compound  system  functional  remark  total electron impact ionisation cross-section at 15 eV [Å²]  total electron impact ionisation cross-section at 20 eV [Å²]  total electron impact ionisation cross-section at 30 eV [Å²]  total electron impact ionisation cross-section at 50 eV [Å²]  total electron impact ionisation cross-section at 70 eV [Å²]  total electron impact ionisation cross-section at 100 eV [Å²]
gaseous ScF3  name: scandium trifluoride  binary-encounter-Bethe (BEB) theory on G0W0 levels//ωB97X-D3(BJ)  not checked against measurements  0.0559  1.30  3.29  5.41  6.39  6.86
gaseous TaF5(NH3)  name: amminepentafluorotantalum  binary-encounter-Bethe (BEB) theory on G0W0 levels//ωB97X-D3(BJ)  not checked against measurements  0.0943  1.98  5.88  10.0  11.8  12.6
gaseous GeCl3(OH)  name: trichloro(hydroxy)germane  binary-encounter-Bethe (BEB) theory on G0W0 levels//ωB97X-D3(BJ)  not checked against measurements  1.40  4.81  9.59  13.6  14.4  13.9
gaseous [LiF]2  name: lithium fluoride dimer  binary-encounter-Bethe (BEB) theory on G0W0 levels//ωB97X-D3(BJ)  not checked against measurements  0.474  1.62  3.19  4.68  5.25  5.45